Calculated properties

Zr$_3$Al$_3$C$_5$ (space group P6$_3$/mmc, hexagonal), interstitial Ne atom (Ne$_{\mathrm{i}}$) by r2SCAN => Ne–host binding energy for a single guest atom -4.68 eV, relaxation volume of one Ne interstitial 9.5 Å³, change in the cell's net magnetic moment due to a single neon interstitial 0.00 μ_B
BiInO$_4$ (space group Cmmm, orthorhombic), interstitial Ne atom (Ne$_{\mathrm{i}}$) by r2SCAN => Ne–host binding energy for a single guest atom -2.16 eV, relaxation volume of one Ne interstitial 5.7 Å³, change in the cell's net magnetic moment due to a single neon interstitial 0.00 μ_B